Computed values

an extra Cl atom in amorphous Ru72B28, in one cell, at the highest saddle of the easiest endless path, with nearby atoms B 1.82, Ru 2.24, Ru 2.25, Ru 2.30, Ru 2.51, Ru 2.76, Ru 2.79, Ru 2.87 Å away by r2SCAN (remark: a learned potential made the glass) => q_Bader(Cl) -0.80 e, approximate partial atomic volume of chlorine 15.4 Å^3, largest displacement magnitude among host atoms (on B) 1.15 Å
O_i near the interfaces of HfO₂ with a SiO₂ interlayer on Si(001), 0.1 Å into the amorphous SiO2 from interface 2, the first interface of SiO2 with HfO2, bonded to 1 Hf + 1 O + 1 Si at charge 0, bonded to 1 Hf + 1 Si at charge -2 by HSE06 (remark: one site in one model) => net spin moment, q = 0 0.00 μ_B, shortest bond length of the O atom, to O, charge state 0 1.428 Å, IAO-based partial atomic charge on O at total charge 0 -0.45 e
SiH₄(ads) → SiH₃(ads) + H(ads) on Si-terminated tetragonal MoSi₂(112), (CH₃)₃CN-precovered at 2.4 nm⁻², periodic surface cell of 1.65 square nanometres by optB88-vdW//rev-vdW-DF2 (remark: the same calculation in rev-vdW-DF2 missed its lab check on clean surfaces' barriers) => activation energy (Ea) relative to the adsorbed reactant state 1.11 eV, activation barrier for the back reaction starting from separately adsorbed products 1.87 eV, ETS − E(gas-phase reactant) 0.75 eV
amorphous In-Ga-Zn oxide (In:Ga:Zn = 1:4:1), Zn atom (with a share of the trapped electrons; neighbours O at 1.92, 1.99 and 2.04 Å; nearest metal Zn at 2.51 Å; 1.68 Å from the defect) at an O vacancy (charge 0; the missing O was bonded to 1 In, 1 Ga and 2 Zn; nearest metals Zn at 1.7 Å, In at 1.7 Å, Zn at 1.8 Å, Ga at 2.4 Å and Ga at 3.6 Å) by r2SCAN (remark: such values missed their lab check; a learned potential made the glass) => C_Q(⁶⁷Zn) 14.6 MHz, quadrupolar asymmetry parameter ηQ 0.75
gallium(III) nitride, nearest-neighbor B_Ga–Al_Ga pair, charge +1, Cs symmetry, local vibrational mode: the 6th highest of 10 found about its light atoms, in a phonon gap by r2SCAN (remark: further local modes may be missing) => fraction of the mode's kinetic energy localized on the defect's B atom 0.27, kinetic energy distribution (KED) fraction for the more strongly contributing of 2 N atoms located 1.53 Å from the defect B 0.13, mode kinetic energy fraction on N at 1.53 Å from the defect B atom (lower value of 2 such neighbors) 0.13, modal KE fraction (N neighbour, 1.54 Å from defect B) 0.13, modal KE fraction (N neighbour, 1.88 Å from defect Al) 0.06, fraction of the mode's kinetic energy localized on the defect's Al atom 0.05
otherwise adsorbate-free GaAs(110) slab with an applied in-plane strain of −3.0%, reaction CH3* + H* → CH4(g) (recombinative desorption) at two bonded surface atoms (Ga-CH3 and As-H), 1.27 nm² simulation cell by ωB97M-V//r2SCAN+rVV10 (remark: not checked against measurements) => ΔE_rxn (separated products) -0.17 eV, reaction energy to the adsorbed products, before desorption -0.38 eV, desorption energy of the volatile product 0.21 eV
β-gallia (space group C2/m), nearest-neighbor v_O–N_O pair, at O sites with 3 Ga neighbors (average 1.91 Å) and 4 Ga neighbors (average 2.01 Å), spin moment 1 μB in the 0 charge state and 0 μB in the -1 charge state, with the -1 charge state in a metastable structure by HSE06 (remark: one charge is never the lowest (negative U); the host also self-traps holes; such energies were too low in their lab check) => Eem^vert (h⁺ capture, initial q = -1) 2.06 eV
α-quartz SiO₂(0001) with 9.7 geminal silanols per nm² plus 2.8 HF per nm², one impact of a neutral 25 eV Ar atom, incident along the normal, on a line that passes 1.49 Å from H 2.4 Å above the top and 1.65 Å from O 1.6 Å above the top, slab at 0 K by r2SCAN molecular dynamics (remark: not checked against measurements; the total energy wasn't well conserved; one trajectory, not a mean) => kinetic energy of the reflected argon atom 1.02 eV, fraction of incident energy retained by the reflected Ar 4.1 %, kinetic energy of the H2O (loose before the impact) ejected from the front (the lower of its 2 distinct values) 0.19 eV, kinetic energy of the H2O (loose before the impact) ejected from the front (the higher of its 2 distinct values) 0.33 eV, rotational and vibrational kinetic energy of the H2O (loose before the impact) ejected from the front (as it comes clear, the lower of its 2 distinct values) 0.07 eV, rotational and vibrational kinetic energy of the H2O (loose before the impact) ejected from the front (as it comes clear, the higher of its 2 distinct values) 0.14 eV
pristine (111) facet of Rh, ordered monolayer of the phosphonic acid C6H7O3P (R-PO(OH)2 → RPO3H* + ½ H2, R = phenyl), 4.6 molecules/nm², 2 per cell by rev-vdW-DF2 (remark: not checked against measurements) => grafting energy per molecule from the vapour onto the ungrafted surface (favourable when negative) -1.75 eV, area-normalized reaction energy with respect to the uncoated substrate and the vapor (negative values favorable) -8.0 eV/nm², bare-substrate work function 5.46 eV
Si(100)-(2×1), with one Cl on each dimer atom, etch step (*Si)2(*SiCl)SnCl + Cl2(g) → (*Si)2SnCl2 + *SiCl2 (Cl2 breaking the Sn-Si dimer bond; Sn in place of the reacting Si atom), 1.18 nm² cell by r2SCAN+rVV10 (remark: this method missed its lab check on barriers; a lower path may exist; a spin crossing wasn't calculated; a state is metallic, and so sensitive to the k-mesh; its electronic state is in doubt) => activation energy from the adsorbed state 0.87 eV, transition-state energy relative to the separated reactants 0.62 eV, overall Ea (max. rise from any state to a later state) 0.87 eV
reaction RhCl(CO)2* → Rh(CO)2* + Cl* on Si-terminated MnP-type RhSi(011) (axes b < a < c) precovered with 7.6 CH3 per nm², periodic surface cell of 1.58 square nanometres by harmonic transition-state theory on RPBE//rev-vdW-DF2 (remark: the surface itself rearranges; the layer rearranges into a higher form than its reference, and a lower one may exist; the barrier may be too high, as the path starts above the reactants' lowest state; the search may have missed a lower arrangement of the layer; may be too fast, as any rise to the separated fragments isn't counted; the reactant is unbound in this method, so this means little) => log10(kf/s⁻¹) at 200 °C 6.6, log10(kf/s⁻¹) at 300 °C 7.8, log10(kf/s⁻¹) at 400 °C 8.6
P_Ti at the coincidence-site interface between C54 TiSi₂(001) and Ru(0001), one impurity atom per 0.79 nm², supercell of 1:3 surface unit cells, 29.9° in-plane rotation, 2% and 1.4% strain applied to ruthenium, indexed with a < b < c by r2SCAN (remark: this method missed its lab check; an idealized interface, with no sites tried inside the Ru; the conductor would break within itself first) => Δ(2γ_int) per solute atom in the Rice-Wang model, solute on the Ru fracture surface (negative = embrittling) -3.36 eV, work of separation with solute minus that without, per area (solute on the Ru side of the fracture) -0.68 J/m2